{"formula": "amorphous SiO2 surface with an OH density of 4.1 nm⁻²", "case": "reaction O-[C3H9Si]* + Cu(hfac)2 → O-Cu(hfac)* + [C3H9Si]hfac (Cu(hfac)2 = bis(hexafluoroacetylacetonato)copper) at a full inhibitor layer of (dimethylamino)trimethylsilane (bound by SiMe3(NMe2) + H* → SiC3H9* + C2H7N; 2.8 per nm²), less one molecule per cell,, 1.45 nm² surface unit cell, gas-phase pressure of 10 Pa", "xc": "transition-state theory on rev-vdW-DF2//r²SCAN+rVV10", "remark": "not checked against measurements; from a constrained structure, not a true saddle; one patch of a glass that a learned potential made; the slab has a lower form; with estimated vibrations", "log10 of the first-order rate constant for reaction of the adsorbed species, in s⁻¹, at 250 °C": -10.0}
{"formula": "bare W(110)", "case": "reaction [C6H5O]* + Hf(NMe2)4 → NMe2* + [C6H5O]Hf(NMe2)3* (Hf(NMe2)4 = tetrakis(dimethylamido)hafnium) at a full inhibitor layer of phenol (bound by phenol → C6H5O* + ½ H2; 2.7 per nm²), 1.48 nm² cell, gas at 10 Pa", "xc": "transition-state theory on optB88-vdW//r²SCAN+rVV10", "remark": "not checked against measurements; an unconfirmed saddle; with estimated vibrations", "log10 of the first-order rate constant for reaction of the adsorbed species, in s⁻¹, at 250 °C": -3.8}
{"formula": "amorphous HfO2 with 6.7 OH sites per square nanometer on which Ru(dmbd)(CO)3 has released CO to leave adsorbed Ru(dmbd)(CO)2", "case": "reaction Ru(dmbd)(CO)2* + H2 → RuH(CO)2(dmbd·H)*, 1.19 nm² surface unit cell, gas-phase pressure of 10 Pa", "xc": "transition-state theory on optB88-vdW//r²SCAN+rVV10", "remark": "not checked against measurements; one patch of a glass that a learned potential made; the precursor's own reaction is doubtful", "log10 of the first-order rate constant for reaction of the adsorbed species, in s⁻¹, at 250 °C": -3.8}
{"formula": "Ru(0001) (clean surface)", "case": "reaction MoO2(acac)2 → MoO2(acac)* + acac* (MoO2(acac)2 = bis(acetylacetonato)dioxomolybdenum), 1.57 nm² surface unit cell, gas-phase pressure of 10 Pa", "xc": "transition-state theory on rev-vdW-DF2//r²SCAN+rVV10", "remark": "this method missed its lab check on sticking probabilities; a bond of the adsorbed molecule is much longer than in the gas; a higher saddle may lie on the way; an unconfirmed saddle; with estimated vibrations", "log10 of the first-order rate constant for reaction of the adsorbed species, in s⁻¹, at 250 °C": 8.7}
{"formula": "Cu(111) (clean surface)", "case": "reaction [C6H6N]* + TiBr4 → Br* + [C6H6N]TiBr3 at a full inhibitor layer of aniline (bound by aniline → C6H6N* + ½ H2; 5.4 per nm²), 1.48 nm² surface unit cell, gas-phase pressure of 10 Pa", "xc": "transition-state theory on rev-vdW-DF2//r²SCAN+rVV10", "remark": "not checked against measurements; a lower path may exist; from a constrained structure, not a true saddle; with estimated vibrations", "log10 of the first-order rate constant for reaction of the adsorbed species, in s⁻¹, at 400 °C": -32.7}
{"formula": "bare TiN(100)", "case": "reaction RuO4 → RuO3* + O* at a full inhibitor layer of butyltrihydroxysilane (bound by Si(nBu)(OH)3 → SiC4H11O3* + ½ H2; 5.6 per nm²), 1.78 nm² cell, gas at 10 Pa", "xc": "transition-state theory on optB88-vdW//r²SCAN+rVV10", "remark": "not checked against measurements; from a constrained structure, not a true saddle; with estimated vibrations", "log10 of the first-order rate constant for reaction of the adsorbed species, in s⁻¹, at 250 °C": -24.4}
{"formula": "amorphous Al2O3 at 7.2 OH·nm⁻² bearing the O-Co(C5H5)* species left when Cp2Co reacts with O-H* and gives off C5H6", "case": "reaction Co(C5H5)* + H2 → CoH(C5H5)* + H* (with that H on an atom that held the fragment), 1.11 nm² surface unit cell, gas-phase pressure of 10 Pa", "xc": "transition-state theory on ωB97M-V//r²SCAN+rVV10", "remark": "not checked against measurements; includes a rearrangement of the surface; one patch of a glass that a learned potential made; the precursor's own reaction is doubtful; the reference surface isn't in its lowest form; the slab has a lower form; with estimated vibrations", "log10 of the first-order rate constant for reaction of the adsorbed species, in s⁻¹, at 250 °C": 9.2}
{"formula": "uncovered cubic TaN(100) in a distorted form", "case": "reaction HfCl4 → HfCl3* + Cl* at a full inhibitor layer of acetic acid (bound by AcOH → C2H3O2* + ½ H2; 5.2 per nm²), 1.54 nm² surface unit cell, gas-phase pressure of 10 Pa", "xc": "transition-state theory on optB88-vdW//r²SCAN+rVV10", "remark": "not checked against measurements; its electronic state is in doubt; the ideal slab's distortion is peculiar to this cell; with estimated vibrations", "log10 of the first-order rate constant for reaction of the adsorbed species, in s⁻¹, at 250 °C": -5.9}